Computed values

[r2SCAN meta-GGA] orthorhombic AgBiSBr2 (space group #63), arsenic dopant on a sulfur site (As_S), 1 in 6 (remark: doubtful: it includes the strain energy of another functional's geometry): substitution energy = 1.3 eV
[r²SCAN+rVV10] rhombohedral CoSnF6 (space group #148), copper dopant on a cobalt site (Cu_Co), 1 in 4 (remark: doubtful: it includes the strain energy of another functional's geometry): substitution energy = 1.7 eV
[DFT-LDA] rocksalt lead monotelluride (space group #225), tantalum dopant on a lead site (Ta_Pb), 1 in 16 (remark: doubtful: it includes the strain energy of another functional's geometry): substitution energy = 2.9 eV
[GAM] Cs2PbZn2S4 (space group C2/m), Te substituting for S (3-fold site), 1 in 12 (remark: doubtful: it includes the strain energy of another functional's geometry): substitution energy = 0.6 eV
[MS-B86bl] tetragonal Au6Si (space group #123), platinum dopant on a gold site (Pt_Au) (site 2 of 3), 1 in 24 (remark: doubtful: it includes the strain energy of another functional's geometry): substitution energy = 0.4 eV
[HSE06 hybrid DFT] monoclinic W2OF8 (space group #12), niobium dopant on a tungsten site (Nb_W), 1 in 6 (remark: doubtful: it includes the strain energy of another functional's geometry): substitution energy = -3.1 eV
[DFT (PBEsol)] cubic strontium iron niobate (Sr2FeNbO6) (space group #225), zinc dopant on an iron site (Zn_Fe), 1 in 4 (remark: not the ground state): substitution energy = 0.0 eV
[PET-OMat-S (machine-learned potential)] A15 wolfram, substitutional yttrium atom (Y_W) (14-fold site), 1 in 32: substitution energy = 2.4 eV
[DFT (PBEsol)] CoNi3CuAl5 (space group P4mm), Pt substituting for Ni (site 1 of 3), 1 in 12: substitution energy = -0.5 eV
[DFT-LDA] tetragonal CaMg4Pd2 (space group #136), tin dopant on a magnesium site (Sn_Mg), 1 in 16 (remark: doubtful: it includes the strain energy of another functional's geometry): substitution energy = -0.7 eV
[optB88-vdW] tetragonal Cs3RbBr4 (space group #139), sodium dopant on a rubidium site (Na_Rb), 1 in 5 (remark: doubtful: it includes the strain energy of another functional's geometry): substitution energy = 1.0 eV
[DFT (PBEsol)] tetragonal Ba2PdAu3Zn4 (space group #115), mercury dopant on a gold site (Hg_Au) (4-fold site), 1 in 12: substitution energy = 0.5 eV
[r2SCAN meta-GGA] tetragonal CaTiNbIr2 (space group #119), barium dopant on a calcium site (Ba_Ca), 1 in 5: substitution energy = 1.0 eV
[DFT (PBEsol)] orthorhombic Li2CdSiO4 (space group #31), boron dopant on a silicon site (B_Si), 1 in 4: substitution energy = 4.0 eV
[MACE-MPA-0 (machine-learned potential)] xifengite (Fe5Si3), ruthenium dopant on an iron site (Ru_Fe) (8-fold site), 1 in 20: substitution energy = 0.4 eV
[r2SCAN meta-GGA] tetragonal Cd2Hg2SeTe3 (space group #115), zinc dopant on a mercury site (Zn_Hg), 1 in 8: substitution energy = -0.7 eV